formula; symmetry; system; method; remark; result
surface reaction Co(tmeda)Cl2(a) + SiI3(a) → Co(tmeda)Cl(a) + SiClI3(a) on a slab of Co/Si-terminated CoSi2(110); -; tmeda: tetramethylethylenediamine; rev-vdW-DF2; this method puts whole depositions too far uphill; energy change of the surface reaction, each species adsorbed on its own 0.47 eV
hydroxylated m-HfO2(-111) with 2.3 terminal and 2.3 bridging OH groups per nm²; -; gain peak (mostly the O-H stretch of OH bonded to Al and Hf) in the infrared difference spectrum (after less before, reacting groups only, field normal to the surface, 20 cm-1 line width) of the step O-H* + AlMe3 → O-AlMe2* + CH4, 1.3 nm² surface cell; r2SCAN+rVV10; "such values missed their lab check in r2SCAN+rVV10; the product may have lower forms"; harmonic vibrational frequency 3749 cm-1
wurtzite ZnO(0001) thin film sandwiched between WSi2(110) electrodes under short-circuit conditions; -; t = 8 cation planes, tetragonal WSi2 electrodes strained to the film, ideal abrupt interfaces, single-domain; RPBE on r2SCAN+rVV10 geometries; "not checked against measurements; the electrode is strained by up to 5.8%; carriers spilled into the film in r2SCAN+rVV10, so barriers and fields reflect a pinned band edge, not the interface"; normal component of the electric field within the film (negative if directed against the polarisation) 5.5 MV/cm
metathesis reaction MoO2I2 + Al(C2H5)3 → MoO2(C2H5)I + Al(C2H5)2I in the gas phase; -; -; PW6B95-D3(BJ)//ωB97X-D3(BJ); not checked against measurements; ΔH of reaction at 298 K -48.9 kJ mol⁻¹
titanium disilicide (TiSi2); Cmcm, #63; point defect S_i, at 1 bar S2, assuming no compound formation; r2SCAN; not checked against measurements; "log10 of the equilibrium concentration of dissolved S in atoms per host atom at 100 °C -63.6; log10 of the equilibrium concentration of dissolved S in atoms per host atom at 400 °C -37.5; log10 of the equilibrium concentration of dissolved S in atoms per host atom at 800 °C -25.3"
zinc-blende GaP; F-43m; N on P's site next to interstitial H, charge 0, C3v symmetry, local vibrational mode: the 4th highest of 4; r2SCAN; -; "harmonic frequency 433 cm-1; harmonic wavenumber with deuterium substituted for the hydrogen atom of the defect 423 cm-1; harmonic wavenumber after ¹⁴N → ¹⁵N isotopic substitution at the defect N atom 423 cm-1"
reaction Sc(Me-amd)Cp2* → ScCp2* + Me-amd* on Al/Sc-terminated Al3Sc(111) precovered with 6.9 CH3 per nm²; -; 2.03 nm² cell, Me-amd: N,N'-dimethylacetamidinate; harmonic transition-state theory on r2SCAN+rVV10//rev-vdW-DF2; "the same calculation in rev-vdW-DF2 missed its lab check on clean surfaces' barriers; the layer rearranges into a higher form than its reference, and a lower one may exist; DFT didn't follow the whole path; may be too fast, as any rise to the separated fragments isn't counted"; "log₁₀ of the forward rate constant kf (s⁻¹) at 200 °C -18.8; log₁₀ of the forward rate constant kf (s⁻¹) at 300 °C -13.7; log₁₀ of the forward rate constant kf (s⁻¹) at 400 °C -10.2; log10 of the reactive sticking coefficient at 300 °C, neglecting site blocking by the layer -26.9"
amorphous In-Ga oxide (In:Ga = 1:1); -; "Ga atom (with a share of the trapped electrons; neighbours O at 1.85, 1.87 and 1.94 Å; nearest metal Ga at 2.45 Å; 1.4 Å from the defect) at an O vacancy (charge 0; the missing O was bonded to 3 Ga; nearest metals Ga at 1.4 Å, Ga at 1.9 Å, Ga at 2.3 Å, In at 3.4 Å and Ga at 3.7 Å)"; r2SCAN ΔSCF; "not checked against measurements; a learned potential made the glass"; Ga 2p binding energy relative to the average for gallium in the defect-free film -0.79 eV
RuAl; Pm-3m; randomly placed Ru atoms on Al sites, 11.8 per 100 lattice sites, or 24% of the Al sites, begun with parallel moments; LDA on PBEsol geometries; -; "average magnitude of the atomic magnetic moments 0.05 Bohr magnetons; maximum magnitude of the on-site magnetic moment 1.16 Bohr magnetons"
hafnium metal (Hf); P6_3/mmc, #194; vacancy-mediated migration of Mg, on the Hf sublattice, in a pair with one Hf vacancy; optB86b-vdW on r2SCAN geometries; not checked against measurements; "barrier to migration parallel to the (001) plane 0.90 eV; upper bound on the migration barrier for three-dimensional diffusion 1.00 eV; highest transition-state energy among the impurity hops, referenced to the ground-state impurity–vacancy complex 0.81 eV; vacancy–solute binding energy, positive for attraction 0.02 eV"
reaction HI* → H* + I* on Ru(0001) precovered with 2.5 acac per nm²; -; 1.59 nm² cell, acac: acetylacetonate; harmonic transition-state theory on optB88-vdW//rev-vdW-DF2; "the same calculation in rev-vdW-DF2 missed its lab check on clean surfaces' barriers; the layer rearranges into a higher form than its reference, and a lower one may exist; a lower path, on which other bonds change too, may exist; the saddle is mainly another motion than the bond's breaking"; log10 of the backward rate constant in site⁻¹ s⁻¹ at 300 °C and unit coverages -11.9
Si–O bond cleavage in Si(OH)3-OSn(OH)3 (tin silicate cluster model) by HF in aqueous solution; -; associative attack at 1 molar etchant, with 3 more water molecules included explicitly; ωB97M-V/C-PCM//B3LYP-D4; "this method missed its lab check; the metal has fewer neighbors than in many solids, so may react far more easily than its film; the metal may hold too few waters; forms with a further bridge, which can be much lower, were left out"; "largest free energy barrier at 25 °C measured from the reactants or any preceding minimum 38.3 kJ mol⁻¹; log10 of the per-bond transition state theory rate in s⁻¹ at 25 °C in 1 M etchant 6.1"